Simulation summary

beta-NaFeO2-type ZnGeN2, temperature: 300 by HSE06 → lattice thermal conductivity in its best direction at 300 K by the Boltzmann equation in HSE06 68.10 W/(m K), mean lattice thermal conductivity with one isotope of each element at 300 K by the Boltzmann equation in HSE06 69.67 W/(m K), share of the heat-carrying phonons' scattering that is by four-phonon collisions at 300 K by the Boltzmann equation in HSE06 3.5 %, free path beyond which half of the heat is carried at 300 K by the Boltzmann equation in HSE06 464.6 nm, lattice thermal conductivity along a at 300 K by the Boltzmann equation in HSE06 62.62 W/(m K), lattice thermal conductivity along b at 300 K by the Boltzmann equation in HSE06 63.28 W/(m K)
ordered Zr0.5Ti0.5O2 in P21212, no. 18 by HSE06 → lattice thermal conductivity in its best direction at 300 K by the Boltzmann equation in HSE06 4.24 W/(m K)
AgBe3AlO5 in R3m, no. 160, temperature: 300 by HSE06 → lattice thermal conductivity in its best direction at 300 K by the Boltzmann equation in HSE06 86.90 W/(m K), mean lattice thermal conductivity with one isotope of each element at 300 K by the Boltzmann equation in HSE06 63.57 W/(m K), share of the heat-carrying phonons' scattering that is by four-phonon collisions at 300 K by the Boltzmann equation in HSE06 6.0 %, free path beyond which half of the heat is carried at 300 K by the Boltzmann equation in HSE06 38.3 nm, lattice thermal conductivity along a at 300 K by the Boltzmann equation in HSE06 86.90 W/(m K), lattice thermal conductivity along b at 300 K by the Boltzmann equation in HSE06 86.90 W/(m K)
CdBe4Te5 in I-4m2, no. 119, temperature: 300 by HSE06 → lattice thermal conductivity in its best direction at 300 K by the Boltzmann equation in HSE06 15.40 W/(m K), mean lattice thermal conductivity with one isotope of each element at 300 K by the Boltzmann equation in HSE06 13.51 W/(m K), share of the heat-carrying phonons' scattering that is by four-phonon collisions at 300 K by the Boltzmann equation in HSE06 9.2 %, free path beyond which half of the heat is carried at 300 K by the Boltzmann equation in HSE06 65.1 nm, lattice thermal conductivity along a at 300 K by the Boltzmann equation in HSE06 15.40 W/(m K), lattice thermal conductivity along b at 300 K by the Boltzmann equation in HSE06 15.40 W/(m K)
SrAlGeO3(BO3) in P-3, no. 147, temperature: 300 by HSE06 → lattice thermal conductivity in its best direction at 300 K by the Boltzmann equation in HSE06 10.09 W/(m K), mean lattice thermal conductivity with one isotope of each element at 300 K by the Boltzmann equation in HSE06 7.87 W/(m K), share of the heat-carrying phonons' scattering that is by four-phonon collisions at 300 K by the Boltzmann equation in HSE06 5.5 %, free path beyond which half of the heat is carried at 300 K by the Boltzmann equation in HSE06 25.4 nm, lattice thermal conductivity along a at 300 K by the Boltzmann equation in HSE06 10.09 W/(m K), lattice thermal conductivity along b at 300 K by the Boltzmann equation in HSE06 10.09 W/(m K)
CsCuO in I4/mmm, no. 139, temperature: 300 by HSE06 → lattice thermal conductivity in its best direction at 300 K by the Boltzmann equation in HSE06 0.88 W/(m K), mean lattice thermal conductivity with one isotope of each element at 300 K by the Boltzmann equation in HSE06 0.84 W/(m K), share of the heat-carrying phonons' scattering that is by four-phonon collisions at 300 K by the Boltzmann equation in HSE06 17.6 %, free path beyond which half of the heat is carried at 300 K by the Boltzmann equation in HSE06 8.9 nm, lattice thermal conductivity along a at 300 K by the Boltzmann equation in HSE06 0.81 W/(m K), lattice thermal conductivity along b at 300 K by the Boltzmann equation in HSE06 0.81 W/(m K)
ordered Mg0.5Zn0.5S in I-42d, no. 122 by HSE06 → lattice thermal conductivity in its best direction at 300 K by the Boltzmann equation in HSE06 15.53 W/(m K)
ZrSn2O6 in Cmmm, no. 65, temperature: 300 by HSE06 → lattice thermal conductivity in its best direction at 300 K by the Boltzmann equation in HSE06 36.05 W/(m K), mean lattice thermal conductivity with one isotope of each element at 300 K by the Boltzmann equation in HSE06 27.25 W/(m K), share of the heat-carrying phonons' scattering that is by four-phonon collisions at 300 K by the Boltzmann equation in HSE06 4.0 %, free path beyond which half of the heat is carried at 300 K by the Boltzmann equation in HSE06 59.8 nm, lattice thermal conductivity along a at 300 K by the Boltzmann equation in HSE06 21.04 W/(m K), lattice thermal conductivity along b at 300 K by the Boltzmann equation in HSE06 22.18 W/(m K)
Cu5ZnPt2O8 in Immm, temperature: 300 by HSE06 (remark: without scattering by spins) → lattice thermal conductivity in its best direction at 300 K by the Boltzmann equation in HSE06 27.59 W/(m K), mean lattice thermal conductivity with one isotope of each element at 300 K by the Boltzmann equation in HSE06 23.64 W/(m K), lattice thermal conductivity along a at 300 K by the Boltzmann equation in HSE06 27.59 W/(m K), lattice thermal conductivity along b at 300 K by the Boltzmann equation in HSE06 25.41 W/(m K), lattice thermal conductivity along c at 300 K by the Boltzmann equation in HSE06 16.29 W/(m K)
alpha-NiS, temperature: 300 by HSE06 (remark: without scattering by spins) → lattice thermal conductivity in its best direction at 300 K by the Boltzmann equation in HSE06 7.66 W/(m K), mean lattice thermal conductivity with one isotope of each element at 300 K by the Boltzmann equation in HSE06 7.52 W/(m K), lattice thermal conductivity along a at 300 K by the Boltzmann equation in HSE06 7.20 W/(m K), lattice thermal conductivity along b at 300 K by the Boltzmann equation in HSE06 7.20 W/(m K), lattice thermal conductivity along c at 300 K by the Boltzmann equation in HSE06 7.66 W/(m K)
LiGa2Al4SnAs7 in R3m, no. 160, temperature: 300 by HSE06 → lattice thermal conductivity in its best direction at 300 K by the Boltzmann equation in HSE06 17.65 W/(m K), mean lattice thermal conductivity with one isotope of each element at 300 K by the Boltzmann equation in HSE06 12.77 W/(m K), share of the heat-carrying phonons' scattering that is by four-phonon collisions at 300 K by the Boltzmann equation in HSE06 13.0 %, free path beyond which half of the heat is carried at 300 K by the Boltzmann equation in HSE06 78.0 nm, lattice thermal conductivity along a at 300 K by the Boltzmann equation in HSE06 17.65 W/(m K), lattice thermal conductivity along b at 300 K by the Boltzmann equation in HSE06 17.65 W/(m K)
ZnGa2O4 spinel by HSE06 → lattice thermal conductivity in its best direction at 300 K by the Boltzmann equation in HSE06 23.32 W/(m K)
Cs6K4Pd3Pt2C10 in Cm, no. 8, temperature: 300 by HSE06 → lattice thermal conductivity in its best direction at 300 K by the Boltzmann equation in HSE06 4.29 W/(m K), mean lattice thermal conductivity with one isotope of each element at 300 K by the Boltzmann equation in HSE06 1.81 W/(m K), share of the heat-carrying phonons' scattering that is by four-phonon collisions at 300 K by the Boltzmann equation in HSE06 21.0 %, free path beyond which half of the heat is carried at 300 K by the Boltzmann equation in HSE06 6.8 nm, lattice thermal conductivity along a at 300 K by the Boltzmann equation in HSE06 2.63 W/(m K), lattice thermal conductivity along b at 300 K by the Boltzmann equation in HSE06 0.60 W/(m K)
NiO in Fm-3m, no. 225, temperature: 300, grain: 20 by HSE06 (remark: without scattering by spins) → lattice thermal conductivity in its best direction at 300 K by the Boltzmann equation in HSE06 39.87 W/(m K), mean lattice thermal conductivity with one isotope of each element at 300 K by the Boltzmann equation in HSE06 41.31 W/(m K), lattice thermal conductivity along a at 300 K by the Boltzmann equation in HSE06 39.87 W/(m K), lattice thermal conductivity along b at 300 K by the Boltzmann equation in HSE06 39.87 W/(m K), lattice thermal conductivity along c at 300 K by the Boltzmann equation in HSE06 39.87 W/(m K); vs experimental value: thermal conductivity = 0.4 W/(cm K) (273 K), thermal conductivity = 20 W/(m K) (ceramic, 300 K, 11.5% porosity)
Lu4Ti3O12 in P1, no. 1, temperature: 300 by HSE06 → lattice thermal conductivity in its best direction at 300 K by the Boltzmann equation in HSE06 4.96 W/(m K), mean lattice thermal conductivity with one isotope of each element at 300 K by the Boltzmann equation in HSE06 4.41 W/(m K), share of the heat-carrying phonons' scattering that is by four-phonon collisions at 300 K by the Boltzmann equation in HSE06 4.2 %, free path beyond which half of the heat is carried at 300 K by the Boltzmann equation in HSE06 48.3 nm, lattice thermal conductivity along a at 300 K by the Boltzmann equation in HSE06 4.56 W/(m K), lattice thermal conductivity along b at 300 K by the Boltzmann equation in HSE06 4.58 W/(m K)
Ba3Al6Si2O16 in C2, no. 5, temperature: 300 by HSE06 → lattice thermal conductivity in its best direction at 300 K by the Boltzmann equation in HSE06 2.39 W/(m K), mean lattice thermal conductivity with one isotope of each element at 300 K by the Boltzmann equation in HSE06 1.78 W/(m K), share of the heat-carrying phonons' scattering that is by four-phonon collisions at 300 K by the Boltzmann equation in HSE06 16.5 %, free path beyond which half of the heat is carried at 300 K by the Boltzmann equation in HSE06 1.9 nm, lattice thermal conductivity along a at 300 K by the Boltzmann equation in HSE06 2.30 W/(m K), lattice thermal conductivity along b at 300 K by the Boltzmann equation in HSE06 1.50 W/(m K)